We ran transition-state theory with Eckart tunneling on PBE0-D3(BJ)//ωB97X-D3(BJ) on the gas-phase reaction CuCl + SiCl3 → Cu + SiCl4 (remark: not checked against measurements; in ωB97M-V at 300 °C it's limited by collisions, so only an upper bound; overstated, as the saddle lies below the reactants) and found that its log10 of the rate constant in cm³ molecule⁻¹ s⁻¹ (100 °C, high-pressure limit) is -9.5, its log10 of the rate constant in cm³ molecule⁻¹ s⁻¹ (200 °C, high-pressure limit) is -9.5, its log10 of the rate constant in cm³ molecule⁻¹ s⁻¹ (300 °C, high-pressure limit) is -9.5 and its log10 of the rate constant in cm³ molecule⁻¹ s⁻¹ (400 °C, high-pressure limit) is -9.5.
We ran transition-state theory with Eckart tunneling on PBE0-D3(BJ)//ωB97X-D3(BJ) on the gas-phase ligand exchange MoF6 + Si2H6 → MoHF5 + SiH3SiH2F (remark: not checked against measurements) and found that its log10 of the rate constant in cm³ molecule⁻¹ s⁻¹ (100 °C, high-pressure limit) is -26.6, its log10 of the rate constant in cm³ molecule⁻¹ s⁻¹ (200 °C, high-pressure limit) is -23.9, its log10 of the rate constant in cm³ molecule⁻¹ s⁻¹ (300 °C, high-pressure limit) is -22.1 and its log10 of the rate constant in cm³ molecule⁻¹ s⁻¹ (400 °C, high-pressure limit) is -20.9.
We ran transition-state theory with Eckart tunneling on CCSD(T)//ωB97X-D3(BJ) on the reaction of SiH2Cl2 with HN(CH3)2 to form SiHCl2N(CH3)2 and H2 in the gas phase (remark: the same calculation in ωB97M-V missed its lab check on rates) and found that its log10 of the rate constant in cm³ molecule⁻¹ s⁻¹ (100 °C, high-pressure limit) is -31.1, its log10 of the rate constant in cm³ molecule⁻¹ s⁻¹ (200 °C, high-pressure limit) is -27.8, its log10 of the rate constant in cm³ molecule⁻¹ s⁻¹ (300 °C, high-pressure limit) is -25.5 and its log10 of the rate constant in cm³ molecule⁻¹ s⁻¹ (400 °C, high-pressure limit) is -23.9.
We ran transition-state theory with Eckart tunneling on ωB97M-V//ωB97X-D3(BJ) (ωB97X-V for some structures) on the vapor-phase conversion of Co(CH2CHCH2)(CO)3 and AlCl3 into CoCl(CO)3 and Al(CH2CHCH2)Cl2 by exchange of ligands (remark: not checked against measurements; needs a change of spin, so may be far slower; overstated, as the saddle lies below the reactants) and found that its log10 of the rate constant in cm³ molecule⁻¹ s⁻¹ (100 °C, singlet path, high-pressure limit) is -14.1, its log10 of the rate constant in cm³ molecule⁻¹ s⁻¹ (200 °C, singlet path, high-pressure limit) is -14.2, its log10 of the rate constant in cm³ molecule⁻¹ s⁻¹ (300 °C, singlet path, high-pressure limit) is -14.3 and its log10 of the rate constant in cm³ molecule⁻¹ s⁻¹ (400 °C, singlet path, high-pressure limit) is -14.4.
When the gas-phase silylation TaBr5 + SiH4 → Ta(SiH3)Br4 + HBr is calculated with transition-state theory with Eckart tunneling on PBE0-D3(BJ)//ωB97X-D3(BJ) (remark: not checked against measurements), the log10 of the rate constant in cm³ molecule⁻¹ s⁻¹ (100 °C, high-pressure limit) is -29.3, the log10 of the rate constant in cm³ molecule⁻¹ s⁻¹ (200 °C, high-pressure limit) is -25.7, the log10 of the rate constant in cm³ molecule⁻¹ s⁻¹ (300 °C, high-pressure limit) is -23.4 and the log10 of the rate constant in cm³ molecule⁻¹ s⁻¹ (400 °C, high-pressure limit) is -21.7.
When the silyl-transfer reaction BBr3 + Si2H6 → BBr2SiH3 + SiH3Br in the gas phase is calculated with transition-state theory with Eckart tunneling on r2SCAN-D4//ωB97X-D3(BJ) (remark: not checked against measurements), the log10 of the rate constant in cm³ molecule⁻¹ s⁻¹ (100 °C, high-pressure limit) is -34.4, the log10 of the rate constant in cm³ molecule⁻¹ s⁻¹ (200 °C, high-pressure limit) is -30.3, the log10 of the rate constant in cm³ molecule⁻¹ s⁻¹ (300 °C, high-pressure limit) is -27.6 and the log10 of the rate constant in cm³ molecule⁻¹ s⁻¹ (400 °C, high-pressure limit) is -25.6.
We ran transition-state theory with Eckart tunneling on PW6B95-D3(BJ)//ωB97X-D3(BJ) on the vapor-phase conversion of ScCl3 and SiH2I2 into ScCl2I and SiH2ClI by exchange of ligands (remark: not checked against measurements) and found that its log10 of the rate constant in cm³ molecule⁻¹ s⁻¹ (100 °C, high-pressure limit) is -15.9, its log10 of the rate constant in cm³ molecule⁻¹ s⁻¹ (200 °C, high-pressure limit) is -15.7, its log10 of the rate constant in cm³ molecule⁻¹ s⁻¹ (300 °C, high-pressure limit) is -15.6 and its log10 of the rate constant in cm³ molecule⁻¹ s⁻¹ (400 °C, high-pressure limit) is -15.5.
When the silyl-transfer reaction Co(CH2CHCH2)(CO)3 + SiH2Cl2 → Co(SiHCl2)(CO)3 + CH3CHCH2 in the gas phase is calculated with transition-state theory with Eckart tunneling on PW6B95-D3(BJ)//ωB97X-D3(BJ) (remark: not checked against measurements; part of the path wasn't followed, so the barrier may be higher), the log10 of the rate constant in cm³ molecule⁻¹ s⁻¹ (100 °C, high-pressure limit) is -26.5, the log10 of the rate constant in cm³ molecule⁻¹ s⁻¹ (200 °C, high-pressure limit) is -24.1, the log10 of the rate constant in cm³ molecule⁻¹ s⁻¹ (300 °C, high-pressure limit) is -22.5 and the log10 of the rate constant in cm³ molecule⁻¹ s⁻¹ (400 °C, high-pressure limit) is -21.3.
When the gas-phase reaction Al(CH3CH(CH3)O)(CH3)2 + cyclo[OSiH2OSiH2OSiH2] → Al(OSiH2OSiH2OSiH2CH3)(CH3CH(CH3)O)(CH3) (second reactant: a molecular model of a siloxane ring of three Si; surface modeled: silica) is calculated with transition-state theory with Eckart tunneling on PBE0-D3(BJ)//ωB97X-D3(BJ) (remark: not checked against measurements), the log10 of the rate constant in cm³ molecule⁻¹ s⁻¹ (100 °C, high-pressure limit) is -20.0, the log10 of the rate constant in cm³ molecule⁻¹ s⁻¹ (200 °C, high-pressure limit) is -19.3, the log10 of the rate constant in cm³ molecule⁻¹ s⁻¹ (300 °C, high-pressure limit) is -18.8 and the log10 of the rate constant in cm³ molecule⁻¹ s⁻¹ (400 °C, high-pressure limit) is -18.4.
We ran transition-state theory with Eckart tunneling on r2SCAN-D4//ωB97X-D3(BJ) on the gas-phase addition of HCl to VOCl3 to form V(OH)Cl4 (remark: not checked against measurements; may be far slower at low pressure) and found that its log10 of the rate constant in cm³ molecule⁻¹ s⁻¹ (100 °C, high-pressure limit) is -25.3, its log10 of the rate constant in cm³ molecule⁻¹ s⁻¹ (200 °C, high-pressure limit) is -22.7, its log10 of the rate constant in cm³ molecule⁻¹ s⁻¹ (300 °C, high-pressure limit) is -21.1 and its log10 of the rate constant in cm³ molecule⁻¹ s⁻¹ (400 °C, high-pressure limit) is -19.8.
When the gas-phase oxidative addition CoCp(CO) + NH3 → CoH(NH2)Cp(CO) is calculated with transition-state theory with Eckart tunneling on r2SCAN-D4//ωB97X-D3(BJ) (remark: the same calculation in ωB97M-V missed its lab check on rates; needs a change of spin, so may be far slower; may be far slower at low pressure), the log10 of the rate constant in cm³ molecule⁻¹ s⁻¹ (100 °C, singlet path, high-pressure limit) is -21.2, the log10 of the rate constant in cm³ molecule⁻¹ s⁻¹ (200 °C, singlet path, high-pressure limit) is -19.7, the log10 of the rate constant in cm³ molecule⁻¹ s⁻¹ (300 °C, singlet path, high-pressure limit) is -18.7 and the log10 of the rate constant in cm³ molecule⁻¹ s⁻¹ (400 °C, singlet path, high-pressure limit) is -18.0.
When the gas-phase reaction Si(CH3)3(N(CH3)2) + SiH(OSiH3)3 → SiH(CH3)3 + Si(OSiH3)3(N(CH3)2) (second reactant: a molecular model of a hydride; surface modeled: silica) is calculated with transition-state theory with Eckart tunneling on PBE0-D3(BJ)//ωB97X-D3(BJ) (remark: not checked against measurements), the log10 of the rate constant in cm³ molecule⁻¹ s⁻¹ (100 °C, high-pressure limit) is -31.0, the log10 of the rate constant in cm³ molecule⁻¹ s⁻¹ (200 °C, high-pressure limit) is -28.1, the log10 of the rate constant in cm³ molecule⁻¹ s⁻¹ (300 °C, high-pressure limit) is -26.2 and the log10 of the rate constant in cm³ molecule⁻¹ s⁻¹ (400 °C, high-pressure limit) is -24.9.
We ran transition-state theory with Eckart tunneling on r2SCAN-D4//ωB97X-D3(BJ) on the gas-phase reaction between GeH4 and GeH2 yielding the insertion product GeH3GeH3 (remark: the same calculation in ωB97M-V missed its lab check on rates; part of the path wasn't followed, so the barrier may be higher; overstated, as the saddle lies below the reactants; may be far slower at low pressure) and found that its log10 of the rate constant in cm³ molecule⁻¹ s⁻¹ (100 °C, high-pressure limit) is -9.4, its log10 of the rate constant in cm³ molecule⁻¹ s⁻¹ (200 °C, high-pressure limit) is -9.4, its log10 of the rate constant in cm³ molecule⁻¹ s⁻¹ (300 °C, high-pressure limit) is -9.4 and its log10 of the rate constant in cm³ molecule⁻¹ s⁻¹ (400 °C, high-pressure limit) is -9.4.
We ran transition-state theory with Eckart tunneling on ωB97M-V//ωB97X-D3(BJ) on the gas-phase reaction CH3C(O)OH + cyclo[NHSiH2NHSiH2] → CH3C(O)OSiH2NHSiH2NH2 (second reactant: a molecular model of a silazane ring of two Si; surface modeled: silicon nitride) (remark: not checked against measurements; a structure keeps a stray imaginary mode; overstated, as the saddle lies below the reactants) and found that its log10 of the rate constant in cm³ molecule⁻¹ s⁻¹ (100 °C, high-pressure limit) is -12.1, its log10 of the rate constant in cm³ molecule⁻¹ s⁻¹ (200 °C, high-pressure limit) is -12.7, its log10 of the rate constant in cm³ molecule⁻¹ s⁻¹ (300 °C, high-pressure limit) is -13.0 and its log10 of the rate constant in cm³ molecule⁻¹ s⁻¹ (400 °C, high-pressure limit) is -13.3.
When the gas-phase protolysis MoH2Cp2 + HI → MoHCp2I + H2 is calculated with transition-state theory with Eckart tunneling on r2SCAN-D4//ωB97X-D3(BJ) (remark: the same calculation in ωB97M-V missed its lab check on rates), the log10 of the rate constant in cm³ molecule⁻¹ s⁻¹ (100 °C, high-pressure limit) is -22.4, the log10 of the rate constant in cm³ molecule⁻¹ s⁻¹ (200 °C, high-pressure limit) is -20.4, the log10 of the rate constant in cm³ molecule⁻¹ s⁻¹ (300 °C, high-pressure limit) is -19.1 and the log10 of the rate constant in cm³ molecule⁻¹ s⁻¹ (400 °C, high-pressure limit) is -18.1.
We ran transition-state theory with Eckart tunneling on PBE0-D3(BJ)//ωB97X-D3(BJ) on the vapor-phase conversion of TaCl5 and SiH(CH3)3 into TaHCl4 and SiCl(CH3)3 by exchange of ligands (remark: not checked against measurements) and found that its log10 of the rate constant in cm³ molecule⁻¹ s⁻¹ (100 °C, high-pressure limit) is -21.1, its log10 of the rate constant in cm³ molecule⁻¹ s⁻¹ (200 °C, high-pressure limit) is -19.8, its log10 of the rate constant in cm³ molecule⁻¹ s⁻¹ (300 °C, high-pressure limit) is -18.9 and its log10 of the rate constant in cm³ molecule⁻¹ s⁻¹ (400 °C, high-pressure limit) is -18.2.
We ran transition-state theory with Eckart tunneling on ωB97M-V//ωB97X-D3(BJ) on the gas-phase reaction MoH2Cp2 + B(OH)(OSiH3)2 → MoH(OB(OSiH3)2)Cp2 + H2 (second reactant: a molecular model of boron's hydroxyl; surface modeled: silica) (remark: not checked against measurements) and found that its log10 of the rate constant in cm³ molecule⁻¹ s⁻¹ (100 °C, high-pressure limit) is -38.9, its log10 of the rate constant in cm³ molecule⁻¹ s⁻¹ (200 °C, high-pressure limit) is -33.9, its log10 of the rate constant in cm³ molecule⁻¹ s⁻¹ (300 °C, high-pressure limit) is -30.6 and its log10 of the rate constant in cm³ molecule⁻¹ s⁻¹ (400 °C, high-pressure limit) is -28.2.
We ran transition-state theory with Eckart tunneling on ωB97M-V//ωB97X-D3(BJ) on the gas-phase reaction NH3 + Si(OH)3(Si(OH)3) → SiH(OH)3 + Si(OH)3(NH2) (second reactant: a molecular model of an oxygen vacancy, which is an Si-Si bond; surface modeled: silica) (remark: not checked against measurements; another of the model's groups binds in the highest saddle, which may lie too low; one step's saddle wasn't found in DFT) and found that its log10 of the rate constant in cm³ molecule⁻¹ s⁻¹ (100 °C, high-pressure limit) is -25.6, its log10 of the rate constant in cm³ molecule⁻¹ s⁻¹ (200 °C, high-pressure limit) is -23.2, its log10 of the rate constant in cm³ molecule⁻¹ s⁻¹ (300 °C, high-pressure limit) is -21.6 and its log10 of the rate constant in cm³ molecule⁻¹ s⁻¹ (400 °C, high-pressure limit) is -20.5.
When the gas-phase reaction Hf(CH3)2Cp2 + cyclo[CH2SiH2CH2SiH2] → Hf(CH2SiH2CH2SiH2CH3)(CH3)Cp2 (second reactant: a molecular model of a carbosilane ring of two Si; surface modeled: a low-k organosilicate) is calculated with transition-state theory with Eckart tunneling on PW6B95-D3(BJ)//ωB97X-D3(BJ) (remark: not checked against measurements; another of the model's groups binds in the highest saddle, which may lie too low), the log10 of the rate constant in cm³ molecule⁻¹ s⁻¹ (100 °C, high-pressure limit) is -35.9, the log10 of the rate constant in cm³ molecule⁻¹ s⁻¹ (200 °C, high-pressure limit) is -32.0, the log10 of the rate constant in cm³ molecule⁻¹ s⁻¹ (300 °C, high-pressure limit) is -29.5 and the log10 of the rate constant in cm³ molecule⁻¹ s⁻¹ (400 °C, high-pressure limit) is -27.6.
We ran transition-state theory with Eckart tunneling on ωB97M-V//ωB97X-D3(BJ) on the gas-phase ligand exchange Al(CH3)2Cl + SiH2Cl2 → AlH(CH3)Cl + SiHCl2CH3 (remark: not checked against measurements) and found that its log10 of the rate constant in cm³ molecule⁻¹ s⁻¹ (100 °C, high-pressure limit) is -27.7, its log10 of the rate constant in cm³ molecule⁻¹ s⁻¹ (200 °C, high-pressure limit) is -25.1, its log10 of the rate constant in cm³ molecule⁻¹ s⁻¹ (300 °C, high-pressure limit) is -23.5 and its log10 of the rate constant in cm³ molecule⁻¹ s⁻¹ (400 °C, high-pressure limit) is -22.3.
We ran transition-state theory with Eckart tunneling on PBE0-D3(BJ)//ωB97X-D3(BJ) on the vapor-phase conversion of SiF4 and Al(C2H5)3 into SiF3CH2CH3 and Al(C2H5)2F by exchange of ligands (remark: not checked against measurements) and found that its log10 of the rate constant in cm³ molecule⁻¹ s⁻¹ (100 °C, high-pressure limit) is -19.9, its log10 of the rate constant in cm³ molecule⁻¹ s⁻¹ (200 °C, high-pressure limit) is -18.9, its log10 of the rate constant in cm³ molecule⁻¹ s⁻¹ (300 °C, high-pressure limit) is -18.2 and its log10 of the rate constant in cm³ molecule⁻¹ s⁻¹ (400 °C, high-pressure limit) is -17.7.
When the gas-phase ligand exchange Al(CH3CH(CH3)O)(CH3)2 + SiH2Cl2 → Al(CH3CH(CH3)O)(CH3)Cl + SiH2ClCH3 is calculated with transition-state theory with Eckart tunneling on PBE0-D3(BJ)//ωB97X-D3(BJ) (remark: not checked against measurements), the log10 of the rate constant in cm³ molecule⁻¹ s⁻¹ (100 °C, high-pressure limit) is -24.9, the log10 of the rate constant in cm³ molecule⁻¹ s⁻¹ (200 °C, high-pressure limit) is -23.1, the log10 of the rate constant in cm³ molecule⁻¹ s⁻¹ (300 °C, high-pressure limit) is -21.8 and the log10 of the rate constant in cm³ molecule⁻¹ s⁻¹ (400 °C, high-pressure limit) is -20.9.
We ran transition-state theory with Eckart tunneling on ωB97M-V//ωB97X-D3(BJ) on the gas-phase abstraction Cu(iPr-amd) + H → Cu(CH3CH(CH2)NC(CH3)NCH(CH3)CH3) + H2 (iPr-amd: N,N'-diisopropylacetamidinate) (remark: not checked against measurements; the pair may be trapped as a complex) and found that its log10 of the rate constant in cm³ molecule⁻¹ s⁻¹ (100 °C, high-pressure limit) is -13.6, its log10 of the rate constant in cm³ molecule⁻¹ s⁻¹ (200 °C, high-pressure limit) is -13.2, its log10 of the rate constant in cm³ molecule⁻¹ s⁻¹ (300 °C, high-pressure limit) is -12.9 and its log10 of the rate constant in cm³ molecule⁻¹ s⁻¹ (400 °C, high-pressure limit) is -12.6.
We ran transition-state theory with Eckart tunneling on r2SCAN-D4//ωB97X-D3(BJ) on the gas-phase ligand exchange Rh(C2H4)2(acac) + AlH3 → RhH(C2H4)2 + AlH2(acac) (acac: acetylacetonate) (remark: not checked against measurements; in ωB97M-V at 300 °C it's limited by collisions, so only an upper bound; overstated, as the saddle lies below the reactants) and found that its log10 of the rate constant in cm³ molecule⁻¹ s⁻¹ (100 °C, high-pressure limit) is -9.4, its log10 of the rate constant in cm³ molecule⁻¹ s⁻¹ (200 °C, high-pressure limit) is -9.3, its log10 of the rate constant in cm³ molecule⁻¹ s⁻¹ (300 °C, high-pressure limit) is -9.3 and its log10 of the rate constant in cm³ molecule⁻¹ s⁻¹ (400 °C, high-pressure limit) is -9.2.
We ran transition-state theory with Eckart tunneling on PBE0-D3(BJ)//ωB97X-D3(BJ) on the gas-phase reaction CuCl + SiH3 → Cu + SiH3Cl (remark: not checked against measurements; in ωB97M-V at 300 °C it's limited by collisions, so only an upper bound; overstated, as the saddle lies below the reactants) and found that its log10 of the rate constant in cm³ molecule⁻¹ s⁻¹ (100 °C, high-pressure limit) is -9.3, its log10 of the rate constant in cm³ molecule⁻¹ s⁻¹ (200 °C, high-pressure limit) is -9.3, its log10 of the rate constant in cm³ molecule⁻¹ s⁻¹ (300 °C, high-pressure limit) is -9.3 and its log10 of the rate constant in cm³ molecule⁻¹ s⁻¹ (400 °C, high-pressure limit) is -9.2.
When the gas-phase insertion WH2Cp2 + SiCl2 → WH(SiHCl2)Cp2 is calculated with transition-state theory with Eckart tunneling on PBE0-D3(BJ)//ωB97X-D3(BJ) (remark: the same calculation in ωB97M-V missed its lab check on rates; may be far slower at low pressure), the log10 of the rate constant in cm³ molecule⁻¹ s⁻¹ (100 °C, high-pressure limit) is -17.0, the log10 of the rate constant in cm³ molecule⁻¹ s⁻¹ (200 °C, high-pressure limit) is -16.6, the log10 of the rate constant in cm³ molecule⁻¹ s⁻¹ (300 °C, high-pressure limit) is -16.3 and the log10 of the rate constant in cm³ molecule⁻¹ s⁻¹ (400 °C, high-pressure limit) is -16.1.
When the gas-phase oxidative addition Rh(acac)(cod) + SiH2Cl2 → RhH(SiHCl2)(acac)(cod) (acac: acetylacetonate, cod: 1,5-cyclooctadiene) is calculated with transition-state theory with Eckart tunneling on r2SCAN-D4//ωB97X-D3(BJ) (remark: the same calculation in ωB97M-V missed its lab check on rates; may be far slower at low pressure), the log10 of the rate constant in cm³ molecule⁻¹ s⁻¹ (100 °C, high-pressure limit) is -16.4, the log10 of the rate constant in cm³ molecule⁻¹ s⁻¹ (200 °C, high-pressure limit) is -16.3, the log10 of the rate constant in cm³ molecule⁻¹ s⁻¹ (300 °C, high-pressure limit) is -16.2 and the log10 of the rate constant in cm³ molecule⁻¹ s⁻¹ (400 °C, high-pressure limit) is -16.2.
When the gas-phase protolysis SiH(CH3)3 + HCl → SiCl(CH3)3 + H2 is calculated with transition-state theory with Eckart tunneling on CCSD(T)//ωB97X-D3(BJ) (remark: the same calculation in ωB97M-V missed its lab check on rates), the log10 of the rate constant in cm³ molecule⁻¹ s⁻¹ (100 °C, high-pressure limit) is -32.4, the log10 of the rate constant in cm³ molecule⁻¹ s⁻¹ (200 °C, high-pressure limit) is -28.3, the log10 of the rate constant in cm³ molecule⁻¹ s⁻¹ (300 °C, high-pressure limit) is -25.6 and the log10 of the rate constant in cm³ molecule⁻¹ s⁻¹ (400 °C, high-pressure limit) is -23.6.
When the vapor-phase conversion of MoF5 and Si2H6 into MoHF4 and SiH3SiH2F by exchange of ligands is calculated with transition-state theory with Eckart tunneling on r2SCAN-D4//ωB97X-D3(BJ) (ωB97X-V for some structures) (remark: not checked against measurements), the log10 of the rate constant in cm³ molecule⁻¹ s⁻¹ (100 °C, high-pressure limit) is -20.5, the log10 of the rate constant in cm³ molecule⁻¹ s⁻¹ (200 °C, high-pressure limit) is -19.3, the log10 of the rate constant in cm³ molecule⁻¹ s⁻¹ (300 °C, high-pressure limit) is -18.4 and the log10 of the rate constant in cm³ molecule⁻¹ s⁻¹ (400 °C, high-pressure limit) is -17.8.
When the gas-phase reaction MoO2Br2 + Si(NH2)(OSiH3)3 → MoO2(NHSi(OSiH3)3)Br + HBr (second reactant: a molecular model of an amino group on oxide; surface modeled: silicon oxynitride) is calculated with transition-state theory with Eckart tunneling on ωB97M-V//ωB97X-D3(BJ) (remark: not checked against measurements; another of the model's groups binds in the highest saddle, which may lie too low), the log10 of the rate constant in cm³ molecule⁻¹ s⁻¹ (100 °C, high-pressure limit) is -23.4, the log10 of the rate constant in cm³ molecule⁻¹ s⁻¹ (200 °C, high-pressure limit) is -22.2, the log10 of the rate constant in cm³ molecule⁻¹ s⁻¹ (300 °C, high-pressure limit) is -21.4 and the log10 of the rate constant in cm³ molecule⁻¹ s⁻¹ (400 °C, high-pressure limit) is -20.7.
When the gas-phase protolysis Ir(Me-amd)(CO)2 + N2H4 → Ir(NH2NH)(CO)2 + HMe-amd (HMe-amd: N,N'-dimethylacetamidine, Me-amd: N,N'-dimethylacetamidinate) is calculated with transition-state theory with Eckart tunneling on r2SCAN-D4//ωB97X-D3(BJ) (remark: the same calculation in ωB97M-V missed its lab check on rates; overstated, as the saddle lies below the reactants), the log10 of the rate constant in cm³ molecule⁻¹ s⁻¹ (100 °C, high-pressure limit) is -16.0, the log10 of the rate constant in cm³ molecule⁻¹ s⁻¹ (200 °C, high-pressure limit) is -14.3, the log10 of the rate constant in cm³ molecule⁻¹ s⁻¹ (300 °C, high-pressure limit) is -13.3 and the log10 of the rate constant in cm³ molecule⁻¹ s⁻¹ (400 °C, high-pressure limit) is -13.1.
When the vapor-phase conversion of WF6 and Al(C2H5)3 into W(C2H5)F5 and Al(C2H5)2F by exchange of ligands is calculated with transition-state theory with Eckart tunneling on r2SCAN-D4//ωB97X-D3(BJ) (remark: not checked against measurements), the log10 of the rate constant in cm³ molecule⁻¹ s⁻¹ (100 °C, high-pressure limit) is -16.5, the log10 of the rate constant in cm³ molecule⁻¹ s⁻¹ (200 °C, high-pressure limit) is -16.2, the log10 of the rate constant in cm³ molecule⁻¹ s⁻¹ (300 °C, high-pressure limit) is -16.0 and the log10 of the rate constant in cm³ molecule⁻¹ s⁻¹ (400 °C, high-pressure limit) is -15.8.